DFT results

HISS predicts that the (100) surface of CaMnRuSi2 in I-4m2 (7.9 Å film) has a work function Φ of 3.91 eV.

HSE06 gives HfZr4Zn5 in P4/mmm an average DOS within approximately ±0.2 eV of the Fermi level of 0.162 states/eV per atom.

r²SCAN gives the Lu_La defect (next to 12 La) in ZrLa₇ in No. 225 (1-in-28 replacement) (remark: doubtful) a substitution energy E_sub of 0.12 eV.

HSE12s predicts that the (110) surface of Hf2Pt3Pd in P4mm (7.2 Å film) has a work function Φ of 4.38 eV.

PBEsol predicts that AgZrHf(100) in No. 107 (film thickness 4.8 Å) has a work function Φ of 3.72 eV.

r2SCAN+D3(BJ) predicts that a two-dimensional (2D) nanosheet of CrTe₂I in No. 12 (2-layer slab) has a cleaving energy of 0.32 J m⁻².

r2SCAN+D3(BJ) gives Pb substituting for Te in hexagonal GaTe in P63/mmc (1 in 16) an a-axis lattice constant of 4.059 angstrom, a ⟨d⟩ from the doped site to its 3 NNs of 2.832 angstrom and a relative change in volume per atom of -0.670 %.

LDA gives the (11-20) surface of NbV2C2 in R-3m (7.5 Å film) a work function Φ of 3.60 eV.